Task: estimate the HSE06 on r2SCAN geometries result for an O atom (neighbours Ga at 1.91 Å (which has 4 O), Ga at 1.92 Å (5 O), Ga at 2.02 Å (5 O), Zn at 2.04 Å (3 O); 2.34 Å from the defect) at an O vacancy holding two H (charge 0; as two H on metals; the missing O was bonded to 1 In, 1 Ga and 2 Zn; nearest metals Zn at 1.9 Å, Zn at 2.0 Å, In at 2.2 Å, Ga at 2.3 Å and Ga at 3.6 Å) in a-InGaZnO (In:Ga:Zn = 1:4:1) (remark: such values missed their lab check; a learned potential made the glass; includes a lasting rearrangement of the glass).
Answer: quadrupole coupling C_Q of ¹⁷O 1.20 MHz and field-gradient asymmetry η 0.40

Task: estimate the HSE06 on r2SCAN geometries result for an O atom (bonded to 4 In; 3.52 Å from the defect) at an O vacancy with one H 2.1 Å away (charge -1; as H on metal; the missing O was bonded to 3 In; the metals nearest to the vacant site are In at 1.7 Å, In at 1.8 Å, In at 2.2 Å, In at 3.6 Å and In at 3.9 Å) in amorphous In-Zn oxide (In:Zn = 5:1) (remark: such values missed their lab check; a learned potential made the glass; the structure isn't a minimum in HSE06; metals trap two of the electrons, and in HSE06 such forms are almost never as stable as charge +1).
Answer: quadrupole coupling C_Q of ¹⁷O 1.71 MHz

Q: What does HSE06 on r2SCAN geometries give for an O atom (of a hydroxyl; neighbours In at 2.19 Å (which has 6 O), In at 2.20 Å (6 O), In at 2.32 Å (5 O); H at 1.005 Å; 1.01 Å from the defect) at interstitial H (charge +1; as a hydroxyl; nearest metals Ga at 2.6 Å, Zn at 2.6 Å, In at 2.7 Å, In at 2.7 Å and In at 2.7 Å) in a-InGaZnO (In:Ga:Zn = 2:3:1) (remark: such values missed their lab check; a learned potential made the glass; the structure isn't a minimum in HSE06; includes a lasting rearrangement of the glass)?
A: The quadrupole coupling C_Q of ¹⁷O is -4.44 MHz and the field-gradient asymmetry η is 0.76.

Q: What does HSE06 on r2SCAN geometries give for an O atom (bonded to 2 In and 1 Ga; to 2 In and 2 Ga without the defect; 2.67 Å from the defect) at interstitial H (charge +1; as a hydroxyl; nearest metals Ga at 2.4 Å, In at 2.6 Å, In at 2.7 Å, In at 2.9 Å and Ga at 3.1 Å) in non-crystalline In-Ga oxide of metal composition In:Ga = 1:2 (remark: such values missed their lab check; a learned potential made the glass)?
A: The quadrupole coupling C_Q of ¹⁷O is 5.09 MHz.

Q: What does HSE06 on r2SCAN geometries give for an O atom (bonded to 3 Ga; 3.03 Å from the defect) at an O vacancy holding two H (charge +2; as one H on metal and a hydroxyl; the missing O was bonded to 2 Ga and 1 Zn; nearest metals Ga at 1.8 Å, Ga at 1.9 Å, Zn at 3.2 Å, Ga at 3.4 Å and Ga at 3.5 Å) in amorphous Ga-Zn oxide (Ga:Zn = 2:1) (remark: such values missed their lab check; a learned potential made the glass)?
A: The quadrupole coupling C_Q of ¹⁷O is -4.59 MHz.

Q: What does DFT-r2SCAN give for an O atom (bonded to 3 Ga; 3.52 Å from the defect) at an O vacancy holding one H (charge -1; as H on metal; the missing O was bonded to 3 Ga; nearest metals Ga at 1.6 Å, Ga at 1.7 Å, Ga at 2.2 Å, Ga at 3.2 Å and Ga at 3.3 Å) in non-crystalline Ga-Zn oxide of metal composition Ga:Zn = 5:1 (remark: such values missed their lab check; a learned potential made the glass; metals trap two of the electrons)?
A: The quadrupole coupling C_Q of ¹⁷O is 6.02 MHz and the field-gradient asymmetry η is 0.51.

Task: estimate the HSE06 on r2SCAN geometries result for an O atom (bonded to 3 In and 1 Zn; 2.76 Å from the defect) at interstitial H (charge -1; as H on metal; nearest metals Zn at 1.6 Å, Zn at 1.8 Å, Zn at 2.5 Å, In at 2.9 Å and Zn at 3.3 Å) in non-crystalline In-Zn oxide of metal composition In:Zn = 1:2 (remark: such values missed their lab check; a learned potential made the glass; usually not the lowest form at this charge).
Answer: quadrupole coupling C_Q of ¹⁷O -2.34 MHz

Task: estimate the HSE06 on r2SCAN geometries result for an O atom (bonded to 4 In; 3.52 Å from the defect) at interstitial H (charge -1; as H on metal; nearest metals Zn at 1.9 Å, In at 1.9 Å, In at 2.1 Å, In at 3.1 Å and In at 3.2 Å) in a-InGaZnO (In:Ga:Zn = 3:1:1) (remark: such values missed their lab check; a learned potential made the glass; usually not the lowest form at this charge; includes a lasting rearrangement of the glass).
Answer: quadrupole coupling C_Q of ¹⁷O 2.41 MHz